Computed values

Q: What does r2SCAN+rVV10 give for PtNiSTe (space group R3m)?
A: The electronic density of states near the Fermi level (within about 0.2 eV) is 0.659 states/eV per atom and the average electron speed at the Fermi level is 4.757 10⁵ m/s.